1. electron-impact fragmentation of AlFCl2 gas into the cation AlFCl⁺ and the atomic anion Cl⁻: B2GP-PLYP-D3(BJ)//ωB97X-D3(BJ) (remark: not checked against measurements) 0 K thermochemical threshold energy 9.59 eV
2. gas-phase dissociative ionization e⁻ + Ru(C6H6)(chd) → Ru(chd)⁺ + C6H6 + 2 e⁻, chd: 1,3-cyclohexadiene: ωB97M-V//ωB97X-D3(BJ) (remark: not checked against measurements) 0 K thermochemical threshold energy 9.09 eV
3. gas-phase dissociative ionization e⁻ + IrCp(C2Me2)(CO) → IrCp(CO)⁺ + MeC≡CMe + 2 e⁻, C2Me2: 2-butyne: B2GP-PLYP-D3(BJ)//ωB97X-D3(BJ) (remark: not checked against measurements) 0 K thermochemical threshold energy 9.70 eV
4. dissociative electron attachment to gas-phase TaClBr yielding TaBr⁻ + Cl: CCSD(T)//ωB97X-D3(BJ) (remark: not checked against measurements; includes a large, rough spin-orbit shift; a ground state's spin is unsure) 0 K thermochemical threshold energy 3.74 eV
5. gas-phase dissociative ionization e⁻ + SiH2Ph → SiH2 + Ph⁺ + 2 e⁻: ωB97M-V//ωB97X-D3(BJ) (remark: not checked against measurements) 0 K thermochemical threshold energy 11.23 eV
6. gas-phase dissociative electron attachment e⁻ + CuCl(vtms) → CuCl⁻ + SiMe3(vinyl), vtms: vinyltrimethylsilane: PBE0-D3(BJ)//ωB97X-D3(BJ) (remark: not checked against measurements) 0 K thermochemical threshold energy 0.49 eV
7. EI fragmentation of gaseous Zr(SH) to Zr⁺ (Zr(SH) + e⁻ → Zr⁺ + SH + 2e⁻): PBE0-D3(BJ)//ωB97X-D3(BJ) (remark: not checked against measurements; a ground state's spin is unsure; an atom's spin-orbit lowering may be too small; the neutral has a lower form) 0 K thermochemical threshold energy 10.18 eV
8. gas-phase dissociative electron attachment e⁻ + Ga(NHMe)3 → Ga(NHMe)2⁻ + NHMe: ωB97M-V//ωB97X-D3(BJ) (remark: not checked against measurements) 0 K thermochemical threshold energy 1.90 eV
9. reaction SiFClI2(g) + e⁻ → SiClI2⁺(g) + F(g) + 2e⁻: ωB97M-V//ωB97X-D3(BJ) (remark: not checked against measurements) 0 K thermochemical threshold energy 13.69 eV
10. the gas-phase dissociative electron attachment e⁻ + ScCl2(NCO) → ScCl2 + NCO⁻: ωB97M-V//ωB97X-D3(BJ) (remark: not checked against measurements; unsure, as CCSD(T) disagrees) 0 K thermochemical threshold energy 1.65 eV
11. gas-phase dissociative ionization e⁻ + Sb(OMe)3 → Sb(OMe)2 + OCH3⁺ (rearranged) + 2 e⁻: PBE0-D3(BJ)//ωB97X-D3(BJ) (remark: not checked against measurements) 0 K thermochemical threshold energy 10.41 eV
12. gas-phase dissociative electron attachment e⁻ + Si(OH)(OMe)2 → Si(OMe)2 + OH⁻: B2GP-PLYP-D3(BJ)//ωB97X-D3(BJ) (remark: not checked against measurements) 0 K thermochemical threshold energy 1.64 eV
13. the gas-phase dissociative ionization e⁻ + Mo(MeCp)(NO) → Mo(MeCp) + NO⁺ + 2 e⁻: ωB97M-V//ωB97X-D3(BJ) (remark: not checked against measurements; a ground state's spin is unsure) 0 K thermochemical threshold energy 12.57 eV
14. reaction WF2(OH)(g) + e⁻ → WF2⁻(g) + OH(g): ωB97M-V//ωB97X-D3(BJ) (remark: not checked against measurements; a ground state's spin is unsure) 0 K thermochemical threshold energy 3.22 eV
15. gas-phase dissociative ionization e⁻ + TiCl3(StBu) → TiCl2(StBu) + Cl⁺ + 2 e⁻: ωB97M-V//ωB97X-D3(BJ) (remark: not checked against measurements) 0 K thermochemical threshold energy 16.70 eV
16. gas-phase dissociative ionization e⁻ + Ir(MeCp)(chd) → Ir(chd) + MeCp⁺ + 2 e⁻, chd: 1,3-cyclohexadiene: B2GP-PLYP-D3(BJ)//ωB97X-D3(BJ) (remark: not checked against measurements; a ground state's spin is unsure) 0 K thermochemical threshold energy 13.60 eV
17. electron-impact fragmentation of SiH4 gas into the cation SiH3⁺ and the atomic anion H⁻: B2GP-PLYP-D3(BJ)//ωB97X-D3(BJ) (remark: not checked against measurements) 0 K thermochemical threshold energy 11.33 eV
18. gas-phase dissociative electron attachment e⁻ + As(vinyl)2 → As(vinyl)⁻ + C2H3: PBE0-D3(BJ)//ωB97X-D3(BJ) (remark: not checked against measurements) 0 K thermochemical threshold energy 2.04 eV
19. electron-impact fragmentation of InClBr2 gas into the cation InBr2⁺ and the atomic anion Cl⁻: ωB97M-V//ωB97X-D3(BJ) (remark: not checked against measurements) 0 K thermochemical threshold energy 7.87 eV
20. dissociative electron capture by gaseous CFClBrI to give CFClBr + I⁻: PBE0-D3(BJ)//ωB97X-D3(BJ) (remark: not checked against measurements) 0 K thermochemical threshold energy -1.19 eV
21. gas-phase dissociative electron attachment e⁻ + allyl → C2H3 + CH2⁻, parent molecule: allyl radical: r2SCAN-D4//ωB97X-D3(BJ) (remark: not checked against measurements) 0 K thermochemical threshold energy 4.62 eV
22. the gas-phase dissociative ionization e⁻ + FeF(CO)2 → Fe(CO)2 + F⁺ + 2 e⁻: PBE0-D3(BJ)//ωB97X-D3(BJ) (remark: not checked against measurements; the double hybrid and the other functionals disagree; a ground state's spin is unsure) 0 K thermochemical threshold energy 22.44 eV
23. dissociative electron attachment to gas-phase InCl(NH2)2 yielding In(NH2)2⁻ + Cl: B2GP-PLYP-D3(BJ)//ωB97X-D3(BJ) (remark: not checked against measurements) 0 K thermochemical threshold energy 2.18 eV
24. gas-phase ion-pair formation e⁻ + InH3(NHMe2) → InH3⁻ + HNMe2⁺ + e⁻: PBE0-D3(BJ)//ωB97X-D3(BJ) (remark: not checked against measurements) 0 K thermochemical threshold energy 8.34 eV